First-principles data

compound  space group  case  method  electrical resistivity at 300 K [μΩ-cm]
CuAg  P-6m2, #187  using the PdAg cell parameters  r²SCAN  7
AuSn2Sb  R-3m, #166  -  r²SCAN  14